Simulation summary

Q: What does PET-OMat-S (machine-learned potential) give for Al2Cu2NiRhZr2 (#115)?
A: The volume is 15.2 Å³ per atom.

Q: What does PET-OMat-S (machine-learned potential) give for Zr2InN (P63/mmc) (-1.5% biaxial strain in the (0001) plane)?
A: The energy relative to the unstrained cell is 6.185 meV/atom and the mean in-plane stress, positive in tension is -3.817 GPa.